Computed values

When SiGe (R-3m) (-1.5% biaxial strain in the (11-20) plane) is calculated with Tersoff (force field), the mean atomic volume is 20.8 A^3/atom.

When rhombohedral Sc<sub>4</sub>Al<sub>3</sub>N<sub>7</sub> (R-3m, no. 166) is calculated with DFT (PBEsol), the mean atomic volume is 10.0 A^3/atom.

When monoclinic Ge<sub>2</sub>SiN<sub>4</sub> (Pm, no. 6) (+1% strain applied along the [010] axis) is calculated with PET-OMAD-S (machine-learned potential), the mean atomic volume is 11.8 A^3/atom.

When monoclinic Sr<sub>3</sub>MnSi<sub>2</sub>O<sub>8</sub> (C2/c, no. 15) is calculated with PBE+U, the mean atomic volume is 13.7 A^3/atom.

We ran PET-OMAD-S (machine-learned potential) on PtCoNi2Si4 (Pm) (-1.6% uniaxial strain along [010]) and found that its mean atomic volume is 12.5 A^3/atom.

When cubic Cs<sub>2</sub>RbFeF<sub>6</sub> (Fm-3m, no. 225) is calculated with PBE+U, the mean atomic volume is 20.7 A^3/atom.

When trigonal AlBNP (P3m1, no. 156) is calculated with PET-OMat-S (machine-learned potential), the mean atomic volume is 11.6 A^3/atom.

When trigonal ZrMo<sub>3</sub>N<sub>4</sub> (P-3m1, no. 164) (ordering with P3m1 symmetry, 12% of pairs unlike) is calculated with DFT (PBEsol), the mean atomic volume is 10.3 A^3/atom.